InGaZnO₄ (amorphous), O atom (bonded to 1 In, 1 Ga and 2 Zn; to 2 In and 2 Zn without the defect; 3.71 Å from the defect) at an O vacancy holding one H (charge -1; as H on metal; the missing O was bonded to 2 In, 1 Ga and 1 Zn; nearest metals In at 2.1 Å, Ga at 2.1 Å, Zn at 2.2 Å, In at 2.3 Å and Zn at 3.3 Å) by DFT (r2SCAN) (remark: not checked against measurements; a learned potential made the glass; it may ionize in a larger cell; metals trap two of the electrons, and in HSE06 such forms are almost never as stable as charge +1; without the cell's charged background, about 0.2 eV higher per unit of positive charge; with the core hole its sign may differ) => initial-state O 1s binding-energy shift (relative to its element's mean in the defect-free film) -0.04 eV, initial-state O 1s binding-energy shift (relative to the same atom without the defect) -0.24 eV